At the r2SCAN+rVV10 level, vacancy-compensated Nd-doped Pca2₁ HfO2, Nd on 6.25% of cation sites and vacancies on 1.56% of O sites ((001) film with ε_xx = ε_yy = +2% in the film plane, one quasirandom Hf30Nd2O63 supercell, monodomain, index 1 for the long axis, index 3 for the polarization direction relative to fluorite) (remark: not checked against measurements) shows a C44 of 86 GPa, a C55 of 63 GPa and a C66 of 100 GPa.

According to rev-vdW-DF2, the surface reaction Al(CH3)2Cl2(ads) + ScCl2(ads) → Al(CH3)Cl2(ads) + Sc(CH3)Cl2(ads) on Al/Sc-terminated Al3Sc(111) (remark: this method missed its lab check; the saddle is only one stage's, and another may be higher; DFT didn't follow the whole path) has an activation energy relative to the separately adsorbed reactants of 0.94 eV.

At the HSE level, the vacancy-fluorine pair (V_O–F_O) in quartz (silicon dioxide) in P3221 (charge 0, spin 1/2, about C1 symmetry, nucleus: O with 2 Si at 1.61 Å, 3.47 Å from the atom with the most spin) shows a smallest-magnitude principal value of the ¹⁷O hyperfine tensor of -8.35 MHz, an intermediate-magnitude principal value of the ¹⁷O hyperfine tensor of -8.41 MHz, a ¹⁷O principal hyperfine coupling constant (largest in magnitude) of -17.2 MHz and a core-polarization contribution to the ¹⁷O isotropic hyperfine coupling constant of 2.04 MHz.

At the HSE level, Ir3Ge7 in Im-3m (DFT-r2SCAN optimised crystal structure) (remark: its Fermi surface is small, so slight doping could change this greatly) shows an average Fermi velocity of 4.13 ×10⁵ m/s.